Computed values

- TiSi (space group Pnma), Cu_{Ti}: optB86b-vdW on r²SCAN geometries (remark: not checked against measurements) solution energy (against bulk Cu and bulk Ti) 2.91 eV